First-principles data

Within r²SCAN, the (210) facet of cubic SrNbO$_3$ is found to have a γ$_{surf}$ of 1.41 J/m^2.
Within r²SCAN, the (101) facet of Na$_4$Li(CN$_2$)$_2$(N$_3$) in I4/mmm, tetragonal (remark: may be polar) is found to have a γ$_{surf}$ of 0.73 J/m^2.